Computed values

Q: What does r²SCAN+rVV10 give for a C atom (in C12H29HfO4; bonded to H, O and 2 C; C-O 1.46 Å, C-C 1.51 to 1.52 Å) of reacted Hf(OiPr)4 (turned into C12H29HfO4 (with H from the slab, on O)) on α-cristobalite SiO₂(101) surface with 4.9 single silanol groups per nm² (coverage 0.61 per nm²) (remark: other products may be lower)?
A: The internuclear distance of the carbon-hydrogen bond is 1.09 angstrom and the height along the surface normal, measured from the adsorbate-free slab's topmost heavy atom is 1.6 angstrom.